DFT results

NbO7Ti2W3 (P4mm) was studied in r2SCAN meta-GGA (remark: the magnetic order is undecided), where its magnetic moment equals 0.0 μ_B/atom.